1. ThAu<sub>2</sub>Al<sub>2</sub> (P4/nmm): DFT (r2SCAN) elastic shear modulus 54.9 GPa, elastic modulus 144 GPa, lateral contraction ratio ν 0.31, density ρ 11.2 g/cm³, inverse volume compressibility 126 GPa, universal anisotropy index A^U 0.34
2. Ti2PdPt9 (P4/mmm): DFT (r2SCAN) bulk elastic modulus 251 GPa
3. TeSeO<sub>4</sub> (Cc): DFT (r2SCAN) elastic shear modulus 22.4 GPa, elastic modulus 55.5 GPa, lateral contraction ratio ν 0.24, density ρ 4.76 g/cm³, inverse volume compressibility 29.2 GPa, universal anisotropy index A^U 7.1 [experiment: density = 4.927 g/cm³ (X-ray diffraction)]
4. NpO(PO<sub>4</sub>) (Pnma): DFT (r2SCAN) energy above hull (E<sub>hull</sub>) 35 meV atom⁻¹, cohesive energy 5.99 eV per atom, density ρ 5.59 g/cm³, SOC-corrected formation energy -2.874 eV per atom
5. NiHfF<sub>6</sub> (Fm-3m): r2SCAN+U shifted to the HSE06 gap direct absorption onset at α = 10 μm⁻¹ 7.29 eV, direct absorption coefficient at 589 nm 0.00 per μm, photovoltaic efficiency limit of a 0.5 μm film from direct optical transitions 0.0 %
6. Nb<sub>4</sub>AuSnB<sub>2</sub> (P-6m2): DFT (r2SCAN) mean net atomic charge of Nb from Bader analysis 1.23 e, mean net atomic charge of Au from Bader analysis -1.05 e, mean net atomic charge of Sn from Bader analysis -0.62 e, mean net atomic charge of B from Bader analysis -1.63 e
7. Ba<sub>3</sub>Bi<sub>2</sub>InO<sub>9</sub> (P-3m1): DFT (r2SCAN) bare plasma frequency ω<sub>pl</sub> 2.68 eV, square root of the mean-square Fermi velocity 8.78 ×10⁵ m/s, product of resistivity and mean free path 59.8 ×10⁻¹⁶ Ω m², smallest intraband plasma frequency 1.75 eV, max. plasma freq. 3.04 eV, figure of merit ρλ along the optimal transport axis 46.4 ×10⁻¹⁶ Ω m²
8. GeBr<sub>2</sub>F<sub>10</sub> (P2<sub>1</sub>/c): r2SCAN+rVV10 electron effective mass m* 2.40 m_e
9. TaMnPt<sub>2</sub> (I4/mmm): DFT (r2SCAN) bulk elastic modulus 226 GPa
10. Mn<sub>3</sub>Sn(PO<sub>4</sub>)<sub>4</sub> (Pm): r2SCAN+U bandgap pressure coefficient α<sub>P</sub> -41.2 meV/GPa, computed slope of E<sub>g</sub> versus the natural logarithm of volume 1.88 eV, computed derivative of the smallest direct gap with respect to ln V 3.68 eV, volume dependence of the magnetic moment, ∂ln m/∂ln V 0.07, inverse volume compressibility 45.6 GPa
11. Ca3GaN (Pm-3m): DFT (r2SCAN) volume-specific absorption cross-section σ<sub>abs</sub>/V of a small sphere in H₂O (400–700 nm) 19 μm²/μm³, volume-specific absorption cross-section σ<sub>abs</sub>/V of a small sphere in H₂O (700–1350 nm) 20 μm²/μm³
12. CuC10N2H6I4Br2 (P-1): r2SCAN+rVV10 shifted to the HSE06 gap refractive index in the long-wavelength limit 1.97, high-frequency dielectric constant ε<sub>∞</sub> 3.90, index of refraction at 589 nm 2.06, double refraction at long wavelengths 0.411, Δn at 589 nm 0.446, direct absorption onset at α = 1 μm⁻¹ 2.76 eV